Calculated properties

We ran r2SCAN+rVV10 on a-Se85Sb15 (remark: a learned potential made the glass) and found that its harmonic cV at 100 K is 0.218 kJ/(kg K), its harmonic cV at 150 K is 0.252 kJ/(kg K), its harmonic cV at 200 K is 0.268 kJ/(kg K), its harmonic cV at 250 K is 0.276 kJ/(kg K), its harmonic cV at 300 K is 0.280 kJ/(kg K) and its harmonic cV at 400 K is 0.285 kJ/(kg K).
We ran r2SCAN+rVV10 on a-Si0.83La0.17O0.82N0.73 (remark: a learned potential made the glass) and found that its harmonic cV at 100 K is 0.186 kJ/(kg K), its harmonic cV at 150 K is 0.299 kJ/(kg K), its harmonic cV at 200 K is 0.397 kJ/(kg K), its harmonic cV at 250 K is 0.480 kJ/(kg K), its harmonic cV at 300 K is 0.550 kJ/(kg K) and its harmonic cV at 400 K is 0.654 kJ/(kg K).
When amorphous Al62Ba20Si18 oxynitride with 34% N is calculated with r2SCAN+rVV10 (remark: a learned potential made the glass), the harmonic cV at 100 K is 0.197 kJ/(kg K), the harmonic cV at 150 K is 0.308 kJ/(kg K), the harmonic cV at 200 K is 0.404 kJ/(kg K), the harmonic cV at 250 K is 0.483 kJ/(kg K), the harmonic cV at 300 K is 0.546 kJ/(kg K) and the harmonic cV at 400 K is 0.634 kJ/(kg K).
We ran r2SCAN+rVV10 on amorphous As26Se43S31 (remark: a learned potential made the glass) and found that its harmonic cV at 500 K is 0.383 kJ/(kg K) and its harmonic cV at 600 K is 0.386 kJ/(kg K).
When a-B67N9Si24 (mass density 2.292 g cm⁻³) is calculated with r2SCAN+rVV10 (remark: a learned potential made the glass), the harmonic cV at 500 K is 1.30 kJ/(kg K) and the harmonic cV at 600 K is 1.39 kJ/(kg K).
We ran r2SCAN+rVV10 on a-BSiON (21 at.% B, 16.5 at.% Si, 58.8 at.% O and 3.8 at.% N) (remark: a learned potential made the glass) and found that its harmonic cV at 100 K is 0.293 kJ/(kg K), its harmonic cV at 150 K is 0.444 kJ/(kg K), its harmonic cV at 200 K is 0.579 kJ/(kg K), its harmonic cV at 250 K is 0.697 kJ/(kg K), its harmonic cV at 300 K is 0.801 kJ/(kg K) and its harmonic cV at 400 K is 0.968 kJ/(kg K).
When Fe68Co19B13 metallic glass is calculated with DFT (r2SCAN) (remark: a learned potential made the glass; some cells are partly ordered), the harmonic cV at 500 K is 0.470 kJ/(kg K) and the harmonic cV at 600 K is 0.477 kJ/(kg K).
When a-HfO2-Al2O3-SiO2 (molar ratio 61.3:15.6:23.1) is calculated with r2SCAN+rVV10 (remark: a learned potential made the glass), the harmonic cV at 100 K is 0.137 kJ/(kg K), the harmonic cV at 150 K is 0.212 kJ/(kg K), the harmonic cV at 200 K is 0.274 kJ/(kg K), the harmonic cV at 250 K is 0.323 kJ/(kg K), the harmonic cV at 300 K is 0.361 kJ/(kg K) and the harmonic cV at 400 K is 0.413 kJ/(kg K).
When Fe68B16Ni10Mo4Si2 metallic glass is calculated with DFT (r2SCAN) (remark: a learned potential made the glass), the harmonic cV at 500 K is 0.473 kJ/(kg K) and the harmonic cV at 600 K is 0.481 kJ/(kg K).
We ran r2SCAN+rVV10 on a-Al2O3-MgO-ZrO2 (molar ratio 49.3:32.8:17.9) (remark: a learned potential made the glass) and found that its harmonic cV at 500 K is 0.903 kJ/(kg K) and its harmonic cV at 600 K is 0.947 kJ/(kg K).
We ran r2SCAN+rVV10 on a-Al2O3-SiO2 (molar ratio 41.8:58.2) (remark: a learned potential made the glass) and found that its harmonic cV at 100 K is 0.246 kJ/(kg K), its harmonic cV at 150 K is 0.409 kJ/(kg K), its harmonic cV at 200 K is 0.551 kJ/(kg K), its harmonic cV at 250 K is 0.668 kJ/(kg K), its harmonic cV at 300 K is 0.765 kJ/(kg K) and its harmonic cV at 400 K is 0.905 kJ/(kg K).
We ran r2SCAN+rVV10 on amorphous Al41B32Si20Zn7 oxide (remark: a learned potential made the glass) and found that its harmonic cV at 100 K is 0.269 kJ/(kg K), its harmonic cV at 150 K is 0.424 kJ/(kg K), its harmonic cV at 200 K is 0.559 kJ/(kg K), its harmonic cV at 250 K is 0.673 kJ/(kg K), its harmonic cV at 300 K is 0.767 kJ/(kg K) and its harmonic cV at 400 K is 0.909 kJ/(kg K).
We ran r2SCAN+rVV10 on a-SiO2-Na2O-Li2O (molar ratio 66.7:23.3:10) (remark: a learned potential made the glass) and found that its harmonic cV at 100 K is 0.363 kJ/(kg K), its harmonic cV at 150 K is 0.540 kJ/(kg K), its harmonic cV at 200 K is 0.677 kJ/(kg K), its harmonic cV at 250 K is 0.785 kJ/(kg K), its harmonic cV at 300 K is 0.872 kJ/(kg K) and its harmonic cV at 400 K is 0.998 kJ/(kg K).
When amorphous Y66Zr18Si9Hf7 oxide is calculated with r2SCAN+rVV10 (remark: a learned potential made the glass), the harmonic cV at 100 K is 0.184 kJ/(kg K), the harmonic cV at 150 K is 0.280 kJ/(kg K), the harmonic cV at 200 K is 0.352 kJ/(kg K), the harmonic cV at 250 K is 0.403 kJ/(kg K), the harmonic cV at 300 K is 0.440 kJ/(kg K) and the harmonic cV at 400 K is 0.486 kJ/(kg K).
When La20W80 metallic glass is calculated with DFT (r2SCAN) (remark: a learned potential made the glass; the alloy has partly unmixed), the harmonic cV at 500 K is 0.141 kJ/(kg K) and the harmonic cV at 600 K is 0.142 kJ/(kg K).
We ran r2SCAN+rVV10 on a-SiO2-B2O3 (molar ratio 87.6:12.4) (remark: a learned potential made the glass) and found that its harmonic cV at 100 K is 0.274 kJ/(kg K), its harmonic cV at 150 K is 0.424 kJ/(kg K), its harmonic cV at 200 K is 0.552 kJ/(kg K), its harmonic cV at 250 K is 0.662 kJ/(kg K), its harmonic cV at 300 K is 0.756 kJ/(kg K) and its harmonic cV at 400 K is 0.905 kJ/(kg K).
We ran r2SCAN+rVV10 on a-HfO2-La2O3-TiO2 (molar ratio 71.8:10.5:17.7) (remark: a learned potential made the glass) and found that its harmonic cV at 100 K is 0.133 kJ/(kg K), its harmonic cV at 150 K is 0.196 kJ/(kg K), its harmonic cV at 200 K is 0.245 kJ/(kg K), its harmonic cV at 250 K is 0.282 kJ/(kg K), its harmonic cV at 300 K is 0.308 kJ/(kg K) and its harmonic cV at 400 K is 0.342 kJ/(kg K).
We ran r2SCAN+rVV10 on a-Te64Ge28Sn8 (remark: a learned potential made the glass) and found that its harmonic cV at 500 K is 0.221 kJ/(kg K) and its harmonic cV at 600 K is 0.222 kJ/(kg K).
We ran r2SCAN+rVV10 on a-Hf0.73Si0.27O0.84N0.77 (remark: a learned potential made the glass) and found that its harmonic cV at 100 K is 0.117 kJ/(kg K), its harmonic cV at 150 K is 0.173 kJ/(kg K), its harmonic cV at 200 K is 0.219 kJ/(kg K), its harmonic cV at 250 K is 0.255 kJ/(kg K), its harmonic cV at 300 K is 0.283 kJ/(kg K) and its harmonic cV at 400 K is 0.322 kJ/(kg K).
We ran r2SCAN+rVV10 on a-SiO2-Al2O3-B2O3 (molar ratio 83:13.5:3.5) (remark: a learned potential made the glass) and found that its harmonic cV at 500 K is 0.989 kJ/(kg K) and its harmonic cV at 600 K is 1.05 kJ/(kg K).
When amorphous Zn62Ga38 oxide is calculated with r2SCAN+rVV10 (remark: a learned potential made the glass), the harmonic cV at 500 K is 0.573 kJ/(kg K) and the harmonic cV at 600 K is 0.590 kJ/(kg K).
When a-Si0.38Ca0.35B0.27O1.12N0.26 is calculated with r2SCAN+rVV10 (remark: a learned potential made the glass), the harmonic cV at 500 K is 0.965 kJ/(kg K) and the harmonic cV at 600 K is 1.02 kJ/(kg K).
We ran r2SCAN+rVV10 on a-SnO2-SiO2-ZnO (molar ratio 70:16:14) (remark: a learned potential made the glass) and found that its harmonic cV at 100 K is 0.171 kJ/(kg K), its harmonic cV at 150 K is 0.255 kJ/(kg K), its harmonic cV at 200 K is 0.321 kJ/(kg K), its harmonic cV at 250 K is 0.373 kJ/(kg K), its harmonic cV at 300 K is 0.411 kJ/(kg K) and its harmonic cV at 400 K is 0.463 kJ/(kg K).
We ran r2SCAN+rVV10 on amorphous Si76N24 at 2.615 g/cm³ (remark: a learned potential made the glass) and found that its harmonic cV at 500 K is 0.871 kJ/(kg K) and its harmonic cV at 600 K is 0.908 kJ/(kg K).